[DFT (PBEsol)] Ga₃Sc₄Si in Pmm2, point defect V_Si (q = 0), 32-atom cell: mean density of states in a window of roughly ±0.4 eV centred on E_F = 0.824 states/eV per atom
[HSE06 hybrid DFT] NbSi in P2₁3: mean density of states in a window of roughly ±0.4 eV centred on E_F = 0.331 states/eV per atom
[HSE06 hybrid DFT] Ni₂PtRu₃ in Pmma: mean density of states in a window of roughly ±0.4 eV centred on E_F = 0.908 states/eV per atom
[DFT-LDA] Sn₅Ge₂Si₅ in P3m1, point defect V_Si (q = 0) (site 3 of 5), 36-atom cell: mean density of states in a window of roughly ±0.4 eV centred on E_F = 0.200 states/eV per atom
[r2SCAN+SOC] HfTiCN in Pmm2, point defect Hf_Ti (q = 0) (next to 4 C and 2 N), 32-atom cell: mean density of states in a window of roughly ±0.4 eV centred on E_F = 0.266 states/eV per atom
[DFT-LDA] Al₃Cu₂Ag₃ in R3m: mean density of states in a window of roughly ±0.4 eV centred on E_F = 0.272 states/eV per atom
[r2SCAN+rVV10] GaCoZr₄ in P4/mcc, point defect V_Co (q = 0), 24-atom cell: mean density of states in a window of roughly ±0.4 eV centred on E_F = 1.204 states/eV per atom
[r2SCAN+rVV10] L12 Ni₃Mn, point defect Au_Mn, 1 in 8: mean density of states in a window of roughly ±0.4 eV centred on E_F = 0.730 states/eV per atom, spin polarization near E_F = -38.49 %, total spin magnetic moment of the cell = 40.91 μ_B, maximum site-projected spin moment = 3.638 μ_B